Chevrel-phase CoMo3S4 (P-1) was studied in PBEsol, where its shear modulus of elasticity equals 58 GPa and its modulus of elasticity equals 150 GPa.
Within r2SCAN, Pd9Te8 (Fm-3m) is found to have a shear modulus of elasticity of 15 GPa and a modulus of elasticity of 43 GPa.
Within r2SCAN, tetragonal Heusler Mn2RhSn is found to have a shear modulus of elasticity of 57 GPa and a modulus of elasticity of 148 GPa.
Within r2SCAN, CdHfLi2MgO5 (Cm) is found to have a shear modulus of elasticity of 70 GPa and a modulus of elasticity of 178 GPa.
Within r2SCAN, Mn3Fe (Immm) is found to have a shear modulus of elasticity of 76 GPa and a modulus of elasticity of 178 GPa.
MnPdZn (P4/mmm) was studied in r2SCAN, where its shear modulus of elasticity equals 55 GPa and its modulus of elasticity equals 143 GPa.
Ba2Sb (I4/mmm) was studied in r2SCAN+rVV10, where its shear modulus of elasticity equals 17 GPa and its modulus of elasticity equals 41 GPa.
Within r2SCAN, moganite-type AlO4P is found to have a shear modulus of elasticity of 24 GPa and a modulus of elasticity of 53 GPa. In the lab, AlO4P (α-quartz type, P3121) shows a shear modulus of 33.02 GPa (298 K, Hill average from single-crystal constants, ultrasonic pulse).
GaMoO4 (I4_1md) was studied in r2SCAN+U, where its shear modulus of elasticity equals 105 GPa and its modulus of elasticity equals 271 GPa.
Within r2SCAN, Ba3O12SrTc2Ti2 (Pn-3m) is found to have a shear modulus of elasticity of 110 GPa and a modulus of elasticity of 275 GPa.
CrB-type GaSc was studied in r2SCAN, where its shear modulus of elasticity equals 52 GPa and its modulus of elasticity equals 129 GPa.
SmMgAu4Al5 (I-4m2) was studied in PBEsol, where its shear modulus of elasticity equals 35 GPa and its modulus of elasticity equals 95 GPa.